Calculated properties

crystal  system  method  Bader partial charge q on one zinc atom lying 4.4 Å from the defect center [e]  Bader partial charge q on one zinc atom lying 4.5 Å from the defect center [e]  Bader partial charge q on one zinc atom lying 4.7 Å from the defect center [e]  Bader partial charge q on one zinc atom lying 5.1 Å from the defect center [e]
zinc oxide ZnO  complex of a Ga-for-Zn substitution and a Cu-for-Zn substitution, net charge 0 e  DFT-r2SCAN  1.27  1.27  1.27  1.27